defect complex of N_O and H near the interface of amorphous HfO2 on amorphous In2O3, 2.3 Å into the amorphous In2O3 from interface 1 by HSE06 (remark: one site in one model; shallow levels aren't counted; the passivant doesn't stay bonded at the defect; includes a wider rearrangement of the stack; a more oxidized form may be more stable; its depth differs with its charge) => stable charge state q at E_F = E_V (amorphous In2O3) 6 e, stable charge q with the Fermi energy at the amorphous In2O3 conduction-band edge 0.00 e